Formula	Case	Theory	Remark	Substrate workfunction (WF) before SAM deposition [eV]
bare Cu(100)	ordered monolayer of the sulfonic acid C12H26O3S (R-SO3H → RSO3* + ½ H2, R = dodecyl), 5.26 molecules per nm², 2 per cell	optB88-vdW on rev-vdW-DF2 geometries	not checked against measurements; noisy by about 0.05 eV	4.83
clean Mo(110)	ordered monolayer of the carboxylic acid C12H24O3 (R-COOH → RCOO* + ½ H2, R = 11-hydroxyundecyl), surface density 4.09 molecules per nm², 2 in each cell	BEEF-vdW on rev-vdW-DF2 geometries	not checked against measurements	4.80
clean W(110)	ordered monolayer of the thiol C6H5F9S (R-SH → RS* + ½ H2, R = 1H,1H,2H,2H-perfluorohexyl), surface density 2.36 molecules per nm², 1 in each cell	optB88-vdW on rev-vdW-DF2 geometries	not checked against measurements; noisy by about 0.05 eV	5.06
clean Ag(111)	ordered monolayer of the carboxylic acid C19H38O2 (R-COOH → RCOO* + ½ H2, R = octadecyl), surface density 3.97 molecules per nm², 2 in each cell	optB88-vdW on rev-vdW-DF2 geometries	not checked against measurements; noisy by about 0.05 eV	4.80